r2SCAN meta-GGA gives Sc3O in P-3m1, trigonal a shear modulus of 37 GPa and a Young's modulus E of 96 GPa.